First-principles data

Ta7Rh6(10-11) (R-3m), 13.3 Å thin film / PBEsol / density of states within about 0.2 eV of the Fermi level 1.057 states/eV per atom
Ir6NiGa5, (001) film, about 13 Å thick ({110} on the underlying cubic axes) / LDA / density of states within about 0.2 eV of the Fermi level 0.671 states/eV per atom / largest spin moment on one atom 0.003 μB
Co3Si (Pmmn), (100) surface, 4.0 Å film / PBEsol / density of states within about 0.2 eV of the Fermi level 1.194 states/eV per atom / spin polarisation near the Fermi level -60.56 % / largest spin moment on one atom 1.412 μB
WReTe4 (P-1), sheet, 2-layer slab / r2SCAN+D3(BJ) / density of states within about 0.2 eV of the Fermi level 0.292 states/eV per atom
Mo2Ru4CuAl(11-20) (R-3m), 10.6 Å thin film / r²SCAN / density of states within about 0.2 eV of the Fermi level 0.539 states/eV per atom
NiCuIn4 (P4/mmm) / OFR2 / density of states within about 0.2 eV of the Fermi level 0.360 states/eV per atom
HoCo2Si2(100) (I4/mmm), 5.7 Å thin film / PBEsol / density of states within about 0.2 eV of the Fermi level 1.473 states/eV per atom / spin polarisation near the Fermi level -50.87 % / largest spin moment on one atom 3.694 μB
Ti4CuAl3(11-20) (R3m), 5.7 Å thin film / optB88-vdW (remark: doubtful: the cells may differ in a second way, such as a distortion that only some of them made, so their differences needn't come from the stated change) / density of states within about 0.2 eV of the Fermi level 0.910 states/eV per atom
Pd7In3(110) (C2/m), 7.8 Å thin film / r2SCAN+SOC / density of states within about 0.2 eV of the Fermi level 0.398 states/eV per atom
V2ZnN(10-10) (P63/mmc), 12.4 Å thin film / HSE06 / density of states within about 0.2 eV of the Fermi level 0.375 states/eV per atom
Ba4Zn2In (R-3m) / r2SCAN+SOC / density of states within about 0.2 eV of the Fermi level 0.852 states/eV per atom
SrLa5Ag6(010) (Cmmm), 8.0 Å thin film / r²SCAN / density of states within about 0.2 eV of the Fermi level 1.052 states/eV per atom
VMo (P4/nmm) / HSE06 / density of states within about 0.2 eV of the Fermi level 0.622 states/eV per atom / mean Fermi velocity 6.673 10⁵ m/s
AlB2-type YB2 (P6/mmm) / HSE12 / density of states within about 0.2 eV of the Fermi level 0.212 states/eV per atom / mean Fermi velocity 7.941 10⁵ m/s
La2PTe(11-20) (R3m), 8.5 Å thin film / BEEF-vdW / density of states within about 0.2 eV of the Fermi level 0.628 states/eV per atom
Ir4Ni(10-11) (R-3m), 4.6 Å thin film / r2SCAN+rVV10 / density of states within about 0.2 eV of the Fermi level 1.616 states/eV per atom